{"formula": "ZnInGaO4", "sg": "R3m, No. 160", "case": "Cr replacing Zn", "xc": "r2SCAN with HSE06 band edges", "full width at half maximum of the emission band at 300 K for electron capture at charge +3 [eV]": 0.65}
{"formula": "Mn2CoIr", "sg": "I-4m2, No. 119", "xc": "r2SCAN+SOC", "orbital contribution to the Ir magnetic moment with spins oriented along the c axis [μ_B]": 0.063, "orbital moment per Ir atom (M ∥ a) [μ_B]": 0.113}
{"formula": "C6H8O4Zn", "sg": "P-1, No. 2", "case": "holes", "xc": "HSE06+SOC", "remark": "The holes are so heavy that they may hop rather than move in bands, which the calculation assumes", "thermoelectric power (TEP) at 600 K with doping of 1e+18 per cubic centimetre [uV/K]": 735, "thermoelectric power (TEP) at 600 K with doping of 1e+19 per cubic centimetre [uV/K]": 537, "thermoelectric power (TEP) at 600 K with doping of 1e+20 per cubic centimetre [uV/K]": 339, "thermoelectric power (TEP) at 600 K with doping of 1e+21 per cubic centimetre [uV/K]": 146}
{"formula": "C16H6O10Ti2", "sg": "I4122", "case": "at 300 K", "xc": "r2SCAN+rVV10", "four-phonon percentage of the total scattering rate of heat-carrying phonons": 10, "percentage of κ_lat carried by phonon coherences": 32}
{"formula": "C6H4Cu2N4S2", "sg": "P2_1/c, No. 14", "xc": "HSE06+SOC", "thermoelectric power of the undoped crystal at 900 K with density-of-states scattering [uV/K]": 976}
{"formula": "Mg3Ru2PtSn3", "sg": "P-62m", "xc": "r2SCAN", "main component V_zz of the EFG tensor at Pt [×10²¹ V/m²]": 25.8, "platinum electric field gradient (EFG) asymmetry parameter": 0.00}
{"formula": "Ti4MoMn5", "sg": "P4/mmm, No. 123", "xc": "r2SCAN", "energy above hull (E_hull) [meV per atom]": 58}
{"formula": "Sr3(BO3)P", "sg": "P6_3/mmc, No. 194", "case": "B vacancy defect", "xc": "HSE06", "remark": "further charges may be stable", "(+/-) transition level above the valence band [eV]": 0.45, "(-/2-) double acceptor level above the valence band [eV]": 1.28}